Calculated properties

* SrInGe [Pnma, no. 62], +3% uniaxial deformation along [100]: PBEsol volume 26.6 Å3/atom
* Si2CSn [Pmm2, no. 25], under 10 GPa pressure: PET-OMat-S (machine-learned potential) volume 16.3 Å3/atom
* CoPd [Pm-3m, no. 221]: EAM (force field) volume 13.1 Å3/atom
* Cd3Be3S4Se2 [P3m1, no. 156]: PET-OMAD-S (machine-learned potential) volume 20.1 Å3/atom
* Mg7SiN6 [Ibam, no. 72], -1.6% (001) biaxial strain: PBE volume 11.4 Å3/atom
* LiBiO3 [R3c, no. 161]: PBE volume 12.1 Å3/atom
* zinc-blende SiGe [F-43m]: PBE volume 21.9 Å3/atom
* WVO4 [P21/c], -0.8% biaxial strain in the (010) plane: PBE volume 10.9 Å3/atom
* KNaBi2Hf4O12 [Pmm2, no. 25], +1% (100) biaxial strain: PBEsol volume 14.0 Å3/atom
* Pd3Ni5Si8 [Pm, no. 6], -3% (010) biaxial strain: MACE-MPA-0 (machine-learned potential) volume 13.0 Å3/atom
* WReSe4 [P-6m2, no. 187]: PBE+D3(BJ) volume 19.6 Å3/atom
* Au3PdSn4 [P2/m, no. 10], +2% uniaxial deformation along [100]: PET-OMat-S (machine-learned potential) volume 23.2 Å3/atom